First-principles data

Calculations on K1 Pt2 Si2 [I4/mmm] (NSP calculation) with r2SCAN yield a computed band gap of 0.00 eV. Calculations on Fe2 Mo2 O13 Tl3 [Cm] with r²SCAN+U yield a magnetic moment of 0.00 μB/atom. Calculations on anti-ThCr2Si2-type Gd2BiO2 with r2SCAN yield a magnetic moment of 0.00 μB/atom. With HSE06, we obtain for KNa2AuO2 [Pnnm] a computed band gap of 3.66 eV. With r²SCAN+rVV10, we obtain for Ge1 Hf1 S3 [Pnma] a magnetic moment of 0.00 μB/atom. Calculations on Hf1 Ni2 Si2 Ti1 [P2_1/m] with PBE yield a formation energy of -0.86 eV/atom. Calculations on Ca3Ti4F22 [P2] with r²SCAN+U yield a formation energy of -3.83 eV/atom. Calculations on Ag1 In1 Si1 Te4 [I-4] with r2SCAN yield a formation energy of -0.25 eV/atom.